First-principles data

- Mg$_{4}$Pt$_{2}$Ag in R$\bar{3}$m: DFT (r2SCAN) (remark: the crystal is unstable) energy of decomposition with loss of solid magnesium 0.25 eV per Mg atom
- antifluorite Mg$_{2}$Ge: DFT (r2SCAN) energy of decomposition with loss of solid magnesium 0.53 eV per Mg atom, first-stage gravimetric magnesium release capacity 40.1 %
- Mg$_{3}$Rh$_{3}$Bi in R$\bar{3}$m: DFT (r2SCAN) (remark: the crystal is unstable) energy of decomposition with loss of solid magnesium -0.43 eV per Mg atom
- Mg$_{7}$Pt$_{2}$Au$_{2}$ in Imm2: DFT (r2SCAN) (remark: the crystal is unstable) energy of decomposition with loss of solid magnesium 0.26 eV per Mg atom
- MgRhSb in F-43m: DFT (r2SCAN) (remark: the crystal is unstable) energy of decomposition with loss of solid magnesium 0.45 eV per Mg atom
- Mg$_{3}$PtAg$_{2}$ in P$\bar{3}$m1: DFT (r2SCAN) (remark: the crystal is unstable) energy of decomposition with loss of solid magnesium 0.33 eV per Mg atom